formula  symmetry  functional  bulk modulus B0 [GPa]
rhombohedral Ga5Al2As4P3  #160  PET-OMAD-S (machine-learned potential)  71
tetragonal Sr7Bi3O2  #139  PBEsol  36
orthorhombic TaCoIrAl5  #25  MACE-MPA-0 (machine-learned potential)  162
orthorhombic Sc4BiSe3  #47  HSE06  82